1. Ga3PAs2 [P3m1]: PET-MAD-S 1.6 (machine-learned potential) lowest Γ-point phonon frequency excluding acoustic modes (imaginary reported as negative) 58.40 cm⁻¹
2. HfSnZr2O6Te2 [Fmm2]: SevenNet-0 (machine-learned potential) lowest Γ-point phonon frequency excluding acoustic modes (imaginary reported as negative) 13.55 cm⁻¹
3. ordered Cd0.5Hg0.5Te [P3m1]: PET-OMAD-S (machine-learned potential) lowest Γ-point phonon frequency excluding acoustic modes (imaginary reported as negative) 19.25 cm⁻¹
4. barium copper gallium hydride (BaCuGaH6) [F-43m]: PET-OMat-S (machine-learned potential) lowest Γ-point phonon frequency excluding acoustic modes (imaginary reported as negative) 122.3 cm⁻¹
5. TaW [Cmme]: PBEsol lowest Γ-point phonon frequency excluding acoustic modes (imaginary reported as negative) 93.04 cm⁻¹
6. hafnium carbide (Hf6C5) [C2/m]: PET-OMat-S (machine-learned potential) lowest Γ-point phonon frequency excluding acoustic modes (imaginary reported as negative) 135.0 cm⁻¹
7. IrRu2Ni [P-6m2]: PET-OMat-S (machine-learned potential) lowest Γ-point phonon frequency excluding acoustic modes (imaginary reported as negative) 122.2 cm⁻¹
8. Ca2TiTaO6 [I4/m]: MACE-MPA-0 (machine-learned potential) lowest Γ-point phonon frequency excluding acoustic modes (imaginary reported as negative) -127.1 cm⁻¹
9. Mo3RuCo2Si3 [P3m1]: PET-OMat-S (machine-learned potential) lowest Γ-point phonon frequency excluding acoustic modes (imaginary reported as negative) 39.74 cm⁻¹
10. 2H-GaP, +1% uniaxial deformation along [11-20]: GFN1-xTB (tight binding) lowest Γ-point phonon frequency excluding acoustic modes (imaginary reported as negative) 71.97 cm⁻¹
11. Pb2TiMoO6 [I4/m]: CHGNet 0.3.0 (machine-learned potential) lowest Γ-point phonon frequency excluding acoustic modes (imaginary reported as negative) 17.52 cm⁻¹
12. CaCdGeSe3 [P-6]: PET-OMat-S (machine-learned potential) lowest Γ-point phonon frequency excluding acoustic modes (imaginary reported as negative) -133.1 cm⁻¹
13. BN [P-6m2]: r2SCAN+rVV10 lowest Γ-point phonon frequency excluding acoustic modes (imaginary reported as negative) 54.96 cm⁻¹
14. ordered Mg0.25Zn0.75O [P3m1], -3% uniaxial deformation along [0001]: PBEsol lowest Γ-point phonon frequency excluding acoustic modes (imaginary reported as negative) 75.57 cm⁻¹
15. molybdenum sulfide (MoS2), atomically thin sheet: r2SCAN lowest Γ-point phonon frequency excluding acoustic modes (imaginary reported as negative) 281.0 cm⁻¹
16. yttrium bismuth iron oxide (YBi2FeO6) [R3]: PET-OMat-S (machine-learned potential) lowest Γ-point phonon frequency excluding acoustic modes (imaginary reported as negative) 74.56 cm⁻¹